DFT results

r²SCAN predicts that AuVO₃(011) (Imma, orthorhombic) (remark: perhaps lowered by a distortion) has a surface energy γ of 0.26 J m⁻². r²SCAN predicts that K₅Sr₂O₂(001) (I-42m, tetragonal) (another cut) has a surface energy γ of 0.11 J m⁻².